When a shorted capacitor of polar (Pca21) ZrO2 (001) between NiO2-ended LaNiO3(001) electrodes (8 cation planes thick, cubic perovskite LaNiO3 strained to fit the film, abrupt single-domain model, polarization counted from cubic fluorite) is calculated with PBEsol on r2SCAN+rVV10 geometries (remark: the same calculation in r2SCAN+rVV10 missed its lab check; the electrode is strained by up to 5.7%; an electrode reconstructed; carriers spilled into the film in r2SCAN+rVV10, so barriers and fields reflect a pinned band edge, not the interface; includes any change in the interface's bonding), the n-type SBH difference between polarization states (away from minus toward the electrode) is 0.24 eV. We ran hybrid DFT (HSE06) on tetragonal (P42/nmc) HfO2 with Sr on 6.25% of the cation sites and compensating vacancies on 3.12% of the O sites (stress-free, one quasi-random Hf30Sr2O62 cell) (remark: not checked against measurements; the tetragonal cell is distorted, and is tetragonal only on average) and found that its calculated E_gap (counting any defect levels) is 5.9 eV. We ran HSE06 on r2SCAN geometries on interstitial H (charge 0; as H on metal; nearest metals Zn at 1.8 Å, Zn at 1.8 Å, Zn at 2.4 Å, Zn at 3.0 Å and Zn at 3.1 Å) in amorphous In-Zn mixed oxide with a molar In-to-Zn ratio of 1:3 (remark: not checked against measurements; a learned potential made the glass; the structure isn't a minimum in HSE06; this form is never the stable one in HSE06) and found that its standard deviation of the full EPR spectrum due to In, Ga and H hyperfine splittings is 15.4 mT, its overall ESR hyperfine broadening from In, Ga and H nuclei (standard deviation σ, single dominant nucleus excluded) is 5.5 mT and its participation ratio (PR) of the spin density as a fraction of a roughly 150-atom cell is 0.045. We ran PBE0-D3(BJ) on the gas-phase reaction Ga(iPr-amd) → Ga + iPr-amd (iPr-amd: N,N'-diisopropylacetamidinato) and found that its shortest Ga-N distance to the leaving ligand in the reactant is 2.122 Å, its longest Ga–N distance to the leaving group in the reactant is 2.131 Å, its total Wiberg-Mayer bond index to the leaving ligand is 1.07, its Bader charge of the leaving ligand in the reactant is -0.63 e and its electronic dissociation energy to frozen fragments is 388 kJ/mol. We ran PBEsol on HSE06 geometries on the C–F complex (C_i–F_i) in 4H-CSi (P6_3mc, no. 186) (4H polytype, charge -2, spin 1/2, about Cs symmetry, nucleus: F with 4 Si at 1.91 to 2.05 Å, part of the defect, 2.39 Å from the atom with the most spin) and found that its local spin population from Voronoi analysis is 0.004 electrons. When an In atom (bonded to 6 O at 2.14 to 2.29 Å) in amorphous In-Ga-Zn oxide (In:Ga:Zn = 3:1:2) (defect-free, quenched sample 6) is calculated with DFT (r2SCAN) (remark: such values missed their lab check, which had only other elements; a learned potential made the glass), the ¹¹⁵In NQCC (C_Q) is 185 MHz and the EFG tensor asymmetry is 0.37. When the niobium palladium sulfide Nb2PdS6 (C2/m, no. 12) (r2SCAN structure, axes b < c < a) is calculated with r2SCAN + SOC + Boltzmann transport with a constant mean free path (remark: the same calculation in r2SCAN missed its lab check; without dispersion, so weakly bound layers or chains may lie too far apart; it has a gap, or nearly one, in some functional, so may be no metal; the mean Hall coefficient's sign depends on the scattering that is assumed; so anisotropic that a polycrystal's value can lie far from the mean; numerically unsure, as it hardly conducts in one direction), the direction-averaged ordinary low-field Hall coefficient RH at 295 K (negative for electrons) is -22.1 ×10⁻¹⁰ m³/C. We ran harmonic transition-state theory on optB88-vdW//rev-vdW-DF2 on the reaction OH* → H* + O* on Si-terminated tetragonal MoSi2(112) precovered with 7.3 O per nm² (1.24 nm² cell) (remark: the same calculation in rev-vdW-DF2 missed its lab check on clean surfaces' barriers; the surface itself rearranges; the layer rearranges into a lower form than its reference; the layer has a lower arrangement that the search missed; counts from the reactant's rearranged layer; may include a further rebuilding of the surface) and found that its base-10 logarithm of the forward reaction rate constant in s⁻¹ at 200 °C is 10.3, its base-10 logarithm of the forward reaction rate constant in s⁻¹ at 300 °C is 10.8, its base-10 logarithm of the forward reaction rate constant in s⁻¹ at 400 °C is 11.1 and its log10 kb (s⁻¹ per site, unit coverages) at 300 °C is -0.5. We ran DFT (r2SCAN) on gadolinium-doped Hf0.5Zr0.5O2 in the polar Pca2_1 phase, Gd on 6.25% of cation sites with compensating V_O on 1.56% of O sites ((111) film at 0% biaxial strain, one quasi-random Hf15Zr15Gd2O63 cell) (remark: not checked against measurements) and found that its average clamped static dielectric constant is 23.9, its εzz^S (static, z along the film normal) is 23.6, its direction-averaged optical permittivity is 4.81, its static relative permittivity εr along the long axis a at constant strain is 20.6, its clamped static relative permittivity along b is 25.4 and its εcc(0) at fixed strain, c being the polar axis is 25.7. When an interstitial Cu atom (Cu_i) in quartz (O2Si) (P3_221, no. 154) (net spin 1 μB at charge 0 and 0 μB at charge -1, in a metastable form at charge 0) is calculated with HISS (remark: one charge is never the lowest (negative U); such values missed their lab check), the photoluminescence linewidth at 0 K for recombination of a conduction-band electron with the defect in charge state 0 is 0.59 eV and the 0 K emission peak width (FWHM) for capture of a VBM hole by the -1 charge state is 0.56 eV. We ran r2SCAN+rVV10 on wurtzite-structure AlN with 33.3% of its cation sites occupied by Y (stress-free, one quasi-random Al32Y16N48 cell, lowest unconstrained path found for polarization reversal in 48 formula units) and found that its VTS per cation is 25.47 Å3, its (c/a)_TS is 1.568 and its calculated E_gap (at the transition state) is 3.1 eV. When the gas-phase dissociation FeBr2(CO)4⁺ → FeBr(CO)4⁺ + Br is calculated with ωB97M-V//ωB97X-D3(BJ) (remark: not checked against measurements; a ground state's spin is unsure), the dissociation energy D_0 is 1.42 eV. We ran DFT (r2SCAN) on substitutional Fe on the Ga site (Fe_Ga) in beta-Ga2O3 (octahedral Ga site, neutral, 5 unpaired electrons) and found that its on-site spring constant k_min of iron in the most compliant direction is 12.7 eV/Å², its intermediate principal value of the onsite force-constant tensor Φii of the iron atom is 17.3 eV/Å² and its Fe self-force constant along the stiffest principal axis is 18.7 eV/Å². When O adsorbed on free-standing single-layer 2H-WS2 is calculated with rev-vdW-DF2 (remark: not checked against measurements), the zero-charge defect formation energy, O2 gas reservoir is -0.42 eV. When gaseous TaI5⁻ (doublet, anion of: tantalum pentaiodide) is calculated with ωB97X-D3(BJ), the shortest center-to-ligand Ta-I distance is 2.649 Å, the maximum Ta–I distance (central atom to ligand) is 2.720 Å, the narrowest I–Ta–I angle is 89 deg and the θ_max(I–Ta–I) is 178 deg. When cyclo[C(CH2CH2)CHCHCHCHCH] adsorbed on Ru(10-15) is calculated with rev-vdW-DF2, the nearest surface Ru distance from adsorbate C is 2.10 Å and the longest intra-adsorbate C-C bond length is 1.53 Å. We ran DFT (r2SCAN) on an O atom (bonded to 2 In and 1 Ga; 2.69 Å from the defect) at an O vacancy (charge 0; the missing O was bonded to 1 Ga and 2 Zn; nearest metals Ga at 1.6 Å, Zn at 1.7 Å, Zn at 1.8 Å, In at 3.0 Å and Ga at 3.4 Å) in amorphous multicomponent oxide with In, Ga and Zn cations in a mole ratio of 5:1:3 (remark: not checked against measurements; a learned potential made the glass; with the core hole its sign may differ) and found that its initial-state chemical shift of the O 1s binding energy from its mean in the defect-free film is 0.30 eV and its initial-state ΔBE(O 1s) vs. the same atom without the defect is -0.12 eV. When Mo6/W(110) (lowest form found, unreacted with the surface) is calculated with r2SCAN+rVV10 (remark: this method missed its lab check; the program warned about an electronic state), the energy per atom to break the cluster up completely into isolated adatoms on the surface is 0.33 eV, the energy cost of splitting off one atom as an isolated adatom is 0.61 eV, the energy per metal atom referenced to the bulk phase of the metal is 0.42 eV, the mean adsorption energy per atom relative to free atoms (positive = exothermic) is 5.57 eV, the reaction energy for dissociation into adsorbed fragments of 4 and 2 atoms is 0.71 eV and the reaction energy for dissociation into adsorbed fragments of 3 and 3 atoms is 1.07 eV. We ran PBE0-D3(BJ) on gaseous CH3N(CH3)CCH and found that its smallest C-H internuclear separation is 1.060 Å, its longest C–H bond distance is 1.10 Å, its C-C distance is 1.20 Å, its smallest C-N internuclear separation is 1.340 Å and its longest C–N bond distance is 1.45 Å. When the gas-phase EI fragmentation pathway CoOI2 + e⁻ → CoOI + I⁺ + 2e⁻ is calculated with ωB97M-V//ωB97X-D3(BJ) (remark: not checked against measurements; includes a large, rough spin-orbit shift; a ground state's spin is unsure), the 0 K thermochemical limit for the reaction is 10.93 eV. When the reaction Mo(PhEt)2* → Mo(PhEt)* + PhEt* on Mo(110) precovered with 9.1 H per nm² (1.75 nm² cell, PhEt: ethylbenzene) is calculated with harmonic transition-state theory on optB88-vdW//rev-vdW-DF2 (remark: the same calculation in rev-vdW-DF2 missed its lab check on clean surfaces' barriers; the path may rise further; any barrier to entering the layer is left out; only an estimate, as no saddle converged; may be too fast, as any rise to the separated fragments isn't counted), the log10 of the reactive sticking probability at 300 °C, assuming no blocking by the layer is -0.2. We ran DFT (r2SCAN) on an O atom (bonded to 1 In, 2 Ga and 1 Zn at 1.89 to 2.21 Å) in a-InGaZnO4 (low density, 5.53 g/cc) (defect-free, quenched sample 1) (remark: such values missed their lab check; a learned potential made the glass) and found that its C_Q(¹⁷O) is 2.15 MHz and its EFG tensor asymmetry is 0.35. When the palladium thallium arsenide Pd5TlAs (P4/mmm, no. 123) (r2SCAN structure) is calculated with LAK, the average Fermi velocity is 6.91 ×10⁵ m/s. We ran DFT (r2SCAN) on substitutional Mg on the Si site (Mg_Si) in β-N4Si3 (P6_3/m, no. 176) (net spin 1 μB at charge -1 and 0 μB at charge -2) and found that its total mass-weighted distortion ΔQ (-1/-2) is 0.95 amu^½ Å and its maximum displacement of any atom between the q = -1 and q = -2 geometries is 0.09 Å. We ran optB88-vdW//rev-vdW-DF2 on the reaction Ni(tmeda)* → Ni* + tmeda* on Al/Ni-terminated NiAl(110) (tmeda: tetramethylethylenediamine) (remark: this method puts whole depositions too far uphill) and found that its ΔEr (each adsorbed species calculated separately) is 0.51 eV. We ran HSE06 on r2SCAN geometries on a Zn atom (neighbours O at 1.98, 2.03, 2.07, 2.09 and 2.16 Å; nearest metal Ga at 2.92 Å; 4.75 Å from the defect) at an O vacancy holding one H (charge 0; as H on metal; the missing O was bonded to 2 Ga and 1 Zn; nearest metals Ga at 1.8 Å, Ga at 2.0 Å, Zn at 2.4 Å, Ga at 3.6 Å and Ga at 3.7 Å) in amorphous Ga-Zn oxide (Ga:Zn = 1:1) (remark: not checked against measurements; a learned potential made the glass; the isotropic part lacks core polarization; this form is never the stable one in HSE06) and found that its a_iso(⁶⁷Zn) is 9.0 MHz, its smallest-magnitude principal value of the ⁶⁷Zn hyperfine tensor is 8.2 MHz, its principal ⁶⁷Zn HFCC (middle in magnitude) is 8.7 MHz and its principal value of A(⁶⁷Zn) with the largest magnitude is 10.2 MHz. We ran transition-state theory on ωB97M-V//r2SCAN+rVV10 on HfCl4 adsorbed on a full inhibitor layer of bis(dimethylamino)dimethylsilane (bound by SiMe2(NMe2)2 + H* → SiC4H12N* + C2H7N; 2.3 per nm²), less one molecule per cell, on hydroxylated monoclinic ZrO2(-111), with 4.5 bridging OH per nm² (1.33 nm² cell, gas at 10 Pa) (remark: not checked against measurements; with estimated vibrations) and found that its log10 of the equilibrium fractional coverage by the intact molecule at 250 °C, ignoring reactions is 0.0. We ran rev-vdW-DF2 on Ni(111) with adsorbed cyclo-CH(O)CHCHCHCH and found that its nearest surface Ni distance from adsorbate O is 1.92 Å, its nearest surface Ni distance from adsorbate C is 1.99 Å, its internal O-C bond length of the adsorbate is 1.44 Å and its longest intra-adsorbate C-C bond length is 1.53 Å. When the gas-phase reaction Mo(CH2CHCH2)4 → Mo(CH2CHCH2)3 + CH2CHCH2 is calculated with r2SCAN+rVV10//PBE0-D3(BJ) (remark: not checked against measurements), the ΔH_298K of reaction is 179.1 kJ/mol. We ran DFT (r2SCAN) on an extra B atom in amorphous Ru50Ta50 (relaxed from the largest voids, mean over sites) (remark: a learned potential made the glass) and found that its QTAIM charge of B at the saddle point of the hop with the smallest migration barrier is -0.77 e, its atomic volume of B from Bader analysis, saddle point of the easiest hop is 9.7 Å3, its m_B at the transition state (TS) of the lowest-barrier hop is 0.0 μ_B and its dNN(B) at the saddle point of the lowest-barrier hop is 2.05 Å. When SiClF on Si-terminated TaSi2(10-12) is calculated with rev-vdW-DF2, the nearest surface Ta distance from adsorbate Si is 2.51 Å, the shortest Si_ads–Si_surf distance is 2.59 Å, the internal F-Si bond length of the adsorbate is 1.61 Å and the internal Si-Cl bond length of the adsorbate is 2.07 Å. When an F atom (bonded to Si of the surface; F-surface Si 1.64 Å) of reacted F2 (split into 2 × F (on Si)) on Cl-terminated Si(100)-(2×1) (one Cl per dimer atom) (coverage 0.85 per nm²) is calculated with PBEsol ΔSCF on r2SCAN+rVV10 geometries (remark: not checked against measurements; other products may be lower), the F 1s core-level shift (CLS) from F bonded to F in the free F2 molecule is -5.17 eV.